Calculated properties

non-polar orthorhombic Hf0.75Zr0.25O2 (space group Pbcn) doped with 3.12 cat.% Mg and charge-balanced by oxygen vacancies on 1.56% of oxygen sites, σ = 0, single SQS configuration, Hf23Zr8MgO63 / r2SCAN+rVV10 / average effective coordination number of Mg: 4.9 / mean Mg bond length: 2.036 angstrom / average effective coordination number of Hf: 5.8 / mean Hf bond length: 2.078 angstrom / average effective coordination number of Zr: 5.6 / mean Zr bond length: 2.089 angstrom